Calculated properties

ilmenite-type NaNbO3 (R-3), neutral Nb vacancy, 40-atom cell; DFT-PBE; net spin magnetization integrated over the cell: 5 Bohr magnetons; maximum atom-resolved spin moment: 0.960 Bohr magnetons
rock salt NaCl (Fm-3m, cubic), Vac(Na)[0] center, 32-atom simulation cell; DFT-PBE (remark: doubtful: the moment doesn't fit the electron count, so bands are partly filled on this k-mesh); net spin magnetization integrated over the cell: 0.877 Bohr magnetons; maximum atom-resolved spin moment: 0.074 Bohr magnetons
Li5NCl2 (11-20) (R-3m, rhombohedral), 5.4 Å thick; DFT (r2SCAN); average distance from each atom to its closest neighbor: 2.098 Å; vertical distance between the film's topmost and bottommost nuclei: 5.104 Å; separation of the closest pair of atoms: 1.860 Å
CsRbSiBrI5 (Imm2), (010) surface, 7.9 Å film; DFT (LDA) (remark: doubtful: it includes the strain energy of another functional's geometry); γ_surf: 0.14 J m⁻²